Simulation summary

Task: estimate the LAK on r²SCAN geometries result for an In atom (bonded to 6 O at 2.07 to 2.49 Å) in a-In–Ga–Zn–O with cation ratio In:Ga:Zn = 4:1:1 (non-defective cell, melt-quench realization 4) (remark: such values missed their lab check, which had only other elements; a learned potential made the glass).
Answer: ¹¹⁵In C_Q 217 MHz

Task: estimate the r²SCAN+rVV10 result for a free-standing HfO2 slab (parent phase: tetragonal P42/nmc, orientation: (001), cation layers: 6) (hkl for a 3.6 × 3.6 × 5.2 Å cell, surface substitution of 1 × (2 N for 3 O) per 25 Å² cell per side) (remark: not checked against measurements).
Answer: ΔE_bulk of the parent phase relative to the m-phase (P21/c) 127.8 meV per cation

Task: estimate the transition-state theory on rev-vdW-DF2//r²SCAN+rVV10 result for the reaction Ru(chd)(CO)3 → Ru(chd)(CO)2* + CO* (Ru(chd)(CO)3 = tricarbonyl(1,3-cyclohexadiene)ruthenium) at a full inhibitor layer of butylphosphonic acid (bound by BuPO3H2 → PC4H10O3* + ½ H2; 5.7 per nm²) on clean (0001) surface of ruthenium (lateral cell area 1.57 nm², under 10 Pa of gas) (remark: not checked against measurements; a surface atom is drawn up, over an unknown barrier; from a constrained structure, not a true saddle; other bonds change too; the reference layer relaxed to a lower form; the top may be a constrained point on the way into the layer; with estimated vibrations).
Answer: Arrhenius activation energy referenced to the adsorbed state at 250 °C 6.18 eV, log10 of the surface reaction rate constant relative to the adsorbed state, k in s⁻¹, T = 250 °C -49.3 and log10 of the probability of reaction per gas-surface collision at 250 °C -63.5

Q: What does ωB97X-D3(BJ) give for gaseous RuI2(CO)3⁺ (doublet, rearranged, cation of: tricarbonyldiiodoruthenium)?
A: The smallest Ru–I separation is 2.612 angstrom and the smallest Ru–C separation is 1.846 angstrom.

Task: estimate the rev-vdW-DF2 result for MoO2Br(ads) → MoOBr(ads) + O(ads) on the Mo(110) surface (remark: this method puts whole depositions too far uphill).
Answer: reaction energy with each species adsorbed separately -0.65 eV

Task: estimate the rev-vdW-DF2 result for the reaction cyclo[C(CHC)CCHCHCH]* → cyclo[CCCHCHCH]* + CHC* on Al-terminated RuAl(100) (remark: not checked against measurements).
Answer: reaction energy with each species adsorbed separately 0.14 eV

Q: What does r²SCAN ΔSCF on r²SCAN+rVV10 geometries give for a C atom (bonded to 3 H and C) of intact adsorbed HNEtMe on clean NiSi(010) (Pnma setting, b the shortest axis) (adsorbate coverage of 0.89 per nm²) (remark: not checked against measurements; the thin slab distorts; the surface is metastable, as it has a lower form; the hole is probably overscreened in this small cell)?
A: The core-level C 1s binding-energy shift (relative to C bonded to 3 H and C in gaseous HNEtMe, after adding the adsorbate-free surface's work function) is -0.01 eV and the final-state (screening) part of the C 1s shift (relative to C bonded to 3 H and C in gaseous HNEtMe, after adding the adsorbate-free surface's work function) is -1.71 eV.

Q: What does ωB97X-D3(BJ) give for gaseous W(PF3)⁻ (doublet, anion of: (trifluorophosphine)tungsten) (remark: a ground state's spin is unsure)?
A: The distance between the tungsten and phosphorus atoms is 2.130 angstrom.

Task: estimate the transition-state theory on r²SCAN+rVV10 result for HfCl4 adsorbed on a full inhibitor layer of trimethoxy(propyl)silane (bound by Si(nPr)(OMe)3 + H* → SiC5H13O2* + CH4O; 2.8 per nm²), less one molecule per cell, on non-crystalline SiO2 with 4.1 surface OH groups per square nanometer (1.45 nm² supercell) (remark: not checked against measurements; one patch of a glass that a learned potential made; the slab has a lower form; with estimated vibrations).
Answer: kB T² d ln k_des/dT for molecular desorption at 250 °C 1.28 eV, log10 of the frequency factor for molecular desorption in s⁻¹ at 250 °C 17.6, log10 of the rate constant for non-dissociative desorption in s⁻¹ at 150 °C 2.3, log10 of the rate constant for non-dissociative desorption in s⁻¹ at 250 °C 5.3 and log10 of the rate constant for non-dissociative desorption in s⁻¹ at 350 °C 7.2

Task: estimate the r²SCAN result for ZrO2 + 6.25 at.% Lu + 6.25 at.% Ta (cation basis), orthorhombic Pbca, antipolar (zero stress, one Zr28Lu2Ta2O64 special quasirandom structure (SQS)) (remark: not checked against measurements).
Answer: shortest axis of the pseudocubic unit cell 5.045 angstrom, intermediate edge length of the pseudocubic cell 5.099 angstrom and longest pseudocubic lattice constant 5.266 angstrom

Q: What does r²SCAN on r²SCAN+rVV10 geometries give for a substrate-free ZrO2 film with a thickness of 8 cation layers, cut parallel to the (011) plane of the polar Pca21 crystal (c-axis polarization, 3 H2O added to each side of the slab, in-plane cell area 38 Å²) (remark: not checked against measurements; sensitive to the arrangement of H)?
A: The vacuum level on the side the polarization points toward minus that on the opposite side is -2.05 eV.

Task: estimate the r²SCAN result for the 13 O atoms (those within 4 Å of the defect) at an O vacancy holding one H (charge +1; as H on metal; the missing O was bonded to 2 In and 2 Zn; nearest metals In at 1.9 Å, In at 2.4 Å, Zn at 2.8 Å, Zn at 2.8 Å and Zn at 3.0 Å) in amorphous InGaZnO4 generated with a cooling rate of 270 K/ps (remark: not checked against measurements; a learned potential made the glass; without the cell's charged background, about 0.2 eV higher per unit of positive charge).
Answer: average O 1s XPS binding-energy shift (initial-state approximation, referenced to the same atoms without the defect) 0.18 eV

Task: estimate the r²SCAN result for the (22-1)/(001) asymmetric tilt interface between two fcc Au grains in the Σ3 misorientation about [1-10].
Answer: nearest-neighbor Au-Au distance (shortest) 2.80 angstrom

Task: estimate the r²SCAN+rVV10 result for the reaction HfCp(NMe2)3 → Hf(C5H5)(NMe2)2* + NMe2* (HfCp(NMe2)3 = (cyclopentadienyl)tris(dimethylamido)hafnium) at a full inhibitor layer of diethyl sulfide (bound by Et2S → C4H9S* + ½ H2; 2.7 per nm²) on clean (111) surface of copper (1.48 nm² supercell) (remark: not checked against measurements; the inhibitors move aside, over an unknown barrier).
Answer: ETS relative to the separated reactants 1.71 eV, activation energy from the adsorbed state 2.45 eV, transition-state energy difference between the inhibited and uninhibited surfaces (inhibited − uninhibited, each at its best site) 2.48 eV and reaction energy to the adsorbed products, relative to the separated reactants 1.43 eV

Q: What does r²SCAN give for a Cl-for-O substitution (Cl(O)) in Dy2O3 (space group No. 206)?
A: The Q_Bader(Cl), q = +1 is -0.75 e.

Task: estimate the CCSD(T)//ωB97X-D3(BJ) result for the gas-phase dissociative electron attachment e⁻ + Ge(O)Me2 → GeMe2⁻ + O (remark: not checked against measurements).
Answer: reaction threshold energy from thermochemistry at 0 K 4.32 eV

Q: What does ωB97M-V without VV10//ωB97X-D3(BJ) give for gaseous Nb(NMe2)4 (name: tetrakis(dimethylamido)niobium) (remark: not checked against measurements)?
A: The isotropic static electronic polarizability is 28.2 Å3.

Q: What does r²SCAN with HSE06 band edges + a polaron self-interaction correction give for B on Si's site in Si2ON2 (space group Cmc21) (remark: this method missed its lab check on levels)?
A: The ZPL energy for electron capture by the 0 charge state is 4.93 eV, the Franck-Condon shift dFC for capture of an electron by a center of charge 0 is 0.99 eV, the average phonon energy ⟨ħω⟩ for electron trapping at a defect of charge 0 is 103 meV, the lower limit of the Huang-Rhys parameter for electron capture at q = 0 is 9.6, the classical electron capture barrier ΔEb (initial charge 0) is 3.93 eV and the emission linewidth at 300 K for electron capture by the 0 charge state is 0.76 eV.

Task: estimate the HSE06 on r²SCAN+rVV10 geometries result for vacancy-compensated La-doped Hf0.5Zr0.5O2 (monoclinic, P21/c) with 6.25% La on cation sites and 1.56% vacancies on O sites (0% biaxial strain relative to the polar phase's (001) plane, lowest-energy orientation for this phase, one Hf15Zr15La2O63 SQS cell) (remark: not checked against measurements).
Answer: highest occupied state relative to that of the polar Pca2_1 film (anion alignment) -0.03 eV and CBM position referenced to the CBM of the polar Pca21 film, using anion alignment 0.03 eV

Task: estimate the ωB97M-V//r²SCAN+rVV10 result for H2S adsorbed on hydroxylated tetragonal SrTiO3(001), SrO-ended, with 3.3 OH that bridge two Sr and 3.3 lattice OH per nm² (coverage 0.83 per nm², intact) (remark: not checked against measurements; the real surface's reconstruction is left out; the surface is metastable, as it has a lower form; at best metastable, as a reacted form is lower in r2SCAN+rVV10).
Answer: adsorption energy, negative when adsorption is favourable -0.60 eV

Task: estimate the r²SCAN+rVV10//rev-vdW-DF2 result for HN(CH3)2(ads) → CH3NHCH2(ads) + H(ads) on the Ir(111) surface (remark: the same calculation in rev-vdW-DF2 missed its lab check).
Answer: intrinsic activation energy of the surface step, from the adsorbed reactant 0.73 eV and saddle-point energy with respect to the gaseous reactant -1.08 eV

Q: What does PBE0-D3(BJ)//ωB97X-D3(BJ) give for gaseous WMe3⁻ (triplet, anion of: trimethyltungsten)?
A: The electronic energy of the S = 2 state relative to the S = 1 state is 0.26 eV.

Task: estimate the B2GP-PLYP-D3(BJ)//ωB97X-D3(BJ) result for the gas-phase dissociative ionization e⁻ + BHMeCl → BHCl + CH3⁺ + 2 e⁻ (remark: not checked against measurements).
Answer: reaction threshold energy from thermochemistry at 0 K 14.20 eV

Task: estimate the transition-state theory on HSE06-D3(BJ)//r²SCAN+rVV10 result for the etch step (*Si)2(*SiH)SiH + H2(g) → (*Si)2SiH2 + *SiH2 (H2 breaking the Si-Si dimer bond) on Si(100)(2×1)-H, one H atop each dimer atom (1.18 nm² surface cell) (remark: r2SCAN+rVV10 missed its lab check on barriers).
Answer: log10(rate/s⁻¹) per free site, from the gas at 1 Torr and 25 °C -36.4, log10(rate/s⁻¹) per free site, from the gas at 1 Torr and 250 °C -18.8 and log10(rate/s⁻¹) per free site, from the gas at 1 Torr and 600 °C -9.3